First-principles data

SrAu4In (F-43m, #216) by PET-OMat-S (machine-learned potential) -> isotropic shear modulus μ (Hill approximation) 14.55 GPa, Hill-averaged Young's modulus 41.13 GPa, single-crystal elastic constant C11 91.52 GPa, single-crystal elastic constant C12 72.43 GPa, single-crystal elastic constant C44 19.31 GPa, ν_VRH 0.413
TiRuAl2 (F-43m, #216) by PET-OMat-S (machine-learned potential) -> isotropic shear modulus μ (Hill approximation) 55.97 GPa, Hill-averaged Young's modulus 150.6 GPa, single-crystal elastic constant C11 185.9 GPa, single-crystal elastic constant C12 149.8 GPa, single-crystal elastic constant C44 113.7 GPa, ν_VRH 0.345
V6WPt (I4/mmm, #139) by MACE-MPA-0 (machine-learned potential) -> isotropic shear modulus μ (Hill approximation) 79.08 GPa, Hill-averaged Young's modulus 213.6 GPa, single-crystal elastic constant C11 335.7 GPa, single-crystal elastic constant C12 186.7 GPa, single-crystal elastic constant C13 186.7 GPa, single-crystal elastic constant C33 354.6 GPa
LiGaSi (P63/mmc) by GGA-PBEsol -> isotropic shear modulus μ (Hill approximation) 33.73 GPa, Hill-averaged Young's modulus 81.56 GPa, single-crystal elastic constant C11 186.8 GPa, single-crystal elastic constant C12 60.11 GPa, single-crystal elastic constant C13 7.45 GPa, single-crystal elastic constant C33 37.11 GPa
Sr2Pb3GeSb3As (Cm, #8) by GGA-PBEsol -> isotropic shear modulus μ (Hill approximation) 22.43 GPa, Hill-averaged Young's modulus 56.28 GPa, highest Γ-point phonon frequency of the simulation cell 165.3 1/cm, Sr2Ge4Sb3As–Sr2Pb4Sb3As mixing energy (Cm endmembers as reference) 0.443 meV/atom, ν_VRH 0.255, longitudinal sound velocity v_l (polycrystalline) 3.113 km/s
BaSrC2O6 (P2_1/m, #11) by MACE-MPA-0+D3(BJ) (machine-learned potential) -> isotropic shear modulus μ (Hill approximation) 22.86 GPa, Hill-averaged Young's modulus 60.21 GPa, highest Γ-point phonon frequency of the simulation cell 1482 1/cm, ν_VRH 0.317, longitudinal sound velocity v_l (polycrystalline) 4.695 km/s, v_t (polycrystal) 2.430 km/s
CsTlIn2Br4 (P2/m, #10) by PET-OMat-S (machine-learned potential) -> isotropic shear modulus μ (Hill approximation) 5.39 GPa, Hill-averaged Young's modulus 14.40 GPa, ν_VRH 0.335, longitudinal sound velocity v_l (polycrystalline) 2.202 km/s, v_t (polycrystal) 1.097 km/s, Debye temperature Θ_D from the average sound velocity 106.2 K
Cs2AcLaSe4 (P2/m, #10) by GGA-PBEsol -> isotropic shear modulus μ (Hill approximation) 18.01 GPa, Hill-averaged Young's modulus 45.77 GPa, highest Γ-point phonon frequency of the simulation cell 149.6 1/cm, ν_VRH 0.271, longitudinal sound velocity v_l (polycrystalline) 3.244 km/s, v_t (polycrystal) 1.819 km/s
KSbS (P21/m) by MACE-MPA-0 (machine-learned potential) -> isotropic shear modulus μ (Hill approximation) 4.69 GPa, Hill-averaged Young's modulus 12.73 GPa, ν_VRH 0.358, longitudinal sound velocity v_l (polycrystalline) 2.675 km/s, v_t (polycrystal) 1.257 km/s, Debye temperature Θ_D from the average sound velocity 127.6 K
CdHg4Zn3Te8 (R3m, #160) by GGA-PBEsol -> isotropic shear modulus μ (Hill approximation) 16.39 GPa, Hill-averaged Young's modulus 43.74 GPa, single-crystal elastic constant C11 68.17 GPa, single-crystal elastic constant C12 32.12 GPa, single-crystal elastic constant C13 29.42 GPa, single-crystal elastic constant C33 78.44 GPa
PbCd3TeSSe2 (Cm) by MACE-MPA-0 (machine-learned potential) -> isotropic shear modulus μ (Hill approximation) 8.88 GPa, Hill-averaged Young's modulus 23.90 GPa, ν_VRH 0.346, longitudinal sound velocity v_l (polycrystalline) 2.607 km/s, v_t (polycrystal) 1.266 km/s, Debye temperature Θ_D from the average sound velocity 133.0 K
Zr4SiGe3 (Pm, #6) by PET-MAD-S 1.6 (machine-learned potential) -> isotropic shear modulus μ (Hill approximation) 68.61 GPa, Hill-averaged Young's modulus 171.9 GPa, highest Γ-point phonon frequency of the simulation cell 322.7 1/cm, ZrSi–ZrGe mixing energy (Pnma endmembers as reference) 6.245 meV/atom, ν_VRH 0.253, longitudinal sound velocity v_l (polycrystalline) 5.513 km/s
Hf2WN (Immm, #71) by SevenNet-l3i5 (machine-learned potential) -> isotropic shear modulus μ (Hill approximation) 57.78 GPa, Hill-averaged Young's modulus 155.8 GPa, ν_VRH 0.348, longitudinal sound velocity v_l (polycrystalline) 4.125 km/s, v_t (polycrystal) 1.992 km/s, Debye temperature Θ_D from the average sound velocity 265.6 K
Rb3ClBr2 (P-3m1) by MACE-MPA-0 (machine-learned potential) -> isotropic shear modulus μ (Hill approximation) 6.67 GPa, Hill-averaged Young's modulus 16.99 GPa, single-crystal elastic constant C11 21.08 GPa, single-crystal elastic constant C12 7.21 GPa, single-crystal elastic constant C13 9.58 GPa, single-crystal elastic constant C33 17.57 GPa
HfPt2S2Se4 (P3m1) by rVV10 -> isotropic shear modulus μ (Hill approximation) 26.38 GPa, Hill-averaged Young's modulus 65.94 GPa, single-crystal elastic constant C11 140.7 GPa, single-crystal elastic constant C12 40.07 GPa, single-crystal elastic constant C13 22.92 GPa, single-crystal elastic constant C33 35.49 GPa
RbLiCdS2 (I-4m2, #119) by PET-OMat-S (machine-learned potential) -> isotropic shear modulus μ (Hill approximation) 11.08 GPa, Hill-averaged Young's modulus 29.02 GPa, single-crystal elastic constant C11 58.37 GPa, single-crystal elastic constant C12 9.80 GPa, single-crystal elastic constant C13 12.80 GPa, single-crystal elastic constant C33 42.82 GPa
Mo3Ni (Pm-3n) by MACE-MPA-0 (machine-learned potential) -> isotropic shear modulus μ (Hill approximation) 94.62 GPa, Hill-averaged Young's modulus 255.0 GPa, single-crystal elastic constant C11 458.0 GPa, single-crystal elastic constant C12 189.4 GPa, single-crystal elastic constant C44 74.61 GPa, ν_VRH 0.348
NbAl5 (P6_322, #182) by PET-MAD-S 1.6 (machine-learned potential) -> isotropic shear modulus μ (Hill approximation) 50.02 GPa, Hill-averaged Young's modulus 130.0 GPa, single-crystal elastic constant C11 152.6 GPa, single-crystal elastic constant C12 87.93 GPa, single-crystal elastic constant C13 67.57 GPa, single-crystal elastic constant C33 225.9 GPa
Nb2MoRu4Ir (P4/mmm) by MACE-MPA-0 (machine-learned potential) -> isotropic shear modulus μ (Hill approximation) 83.60 GPa, Hill-averaged Young's modulus 225.6 GPa, single-crystal elastic constant C11 327.8 GPa, single-crystal elastic constant C12 191.4 GPa, single-crystal elastic constant C13 214.3 GPa, single-crystal elastic constant C33 361.2 GPa
Pt9Al2Ga (P-3m1, #164) by PET-OMat-S (machine-learned potential) -> isotropic shear modulus μ (Hill approximation) 76.66 GPa, Hill-averaged Young's modulus 205.4 GPa, highest Γ-point phonon frequency of the simulation cell 238.1 1/cm, Pt3Al–Pt3Ga mixing energy (Pm-3m endmembers as reference) -0.928 meV/atom, ν_VRH 0.340, longitudinal sound velocity v_l (polycrystalline) 4.283 km/s
NaAuSe2 (C2/m, #12) by PET-OMAD-S (machine-learned potential) -> isotropic shear modulus μ (Hill approximation) 10.98 GPa, Hill-averaged Young's modulus 29.28 GPa, ν_VRH 0.334, longitudinal sound velocity v_l (polycrystalline) 2.681 km/s, v_t (polycrystal) 1.338 km/s, Debye temperature Θ_D from the average sound velocity 151.7 K
K2RbSc3Te6 (Cm) by GGA-PBEsol -> isotropic shear modulus μ (Hill approximation) 18.78 GPa, Hill-averaged Young's modulus 47.26 GPa, highest Γ-point phonon frequency of the simulation cell 240.5 1/cm, RbScTe2–KScTe2 mixing energy (R3m endmembers as reference) 1.901 meV/atom, ν_VRH 0.258, longitudinal sound velocity v_l (polycrystalline) 3.537 km/s
FrRb3Br4 (Cmmm, #65) by PET-MAD-S 1.6 (machine-learned potential) -> isotropic shear modulus μ (Hill approximation) 6.22 GPa, Hill-averaged Young's modulus 15.73 GPa, ν_VRH 0.264, longitudinal sound velocity v_l (polycrystalline) 2.291 km/s, v_t (polycrystal) 1.297 km/s, Debye temperature Θ_D from the average sound velocity 120.9 K
Ta2W2CN3 (P3m1) by MACE-MPA-0 (machine-learned potential) -> isotropic shear modulus μ (Hill approximation) 124.3 GPa, Hill-averaged Young's modulus 333.5 GPa, single-crystal elastic constant C11 548.4 GPa, single-crystal elastic constant C12 256.2 GPa, single-crystal elastic constant C13 227.7 GPa, single-crystal elastic constant C33 633.7 GPa